Simulation summary

r²SCAN+U shifted to the HSE06 gap run on Cu2Mn3Ti(PO4)6 (P1) finished: calculated absorption onset relative to the band gap = 0.15 eV, E_onset (direct absorption, α = 10/μm) = 3.12 eV, optical absorption coefficient for vertical transitions at a wavelength of 589 nm = 0.00 per μm, limiting efficiency of a 0.5-micrometre-thick solar cell based on the direct absorption spectrum = 15.5 %
r2SCAN run on Cs2TeO4 (Pnma) finished: calculated bandgap = 3.8 eV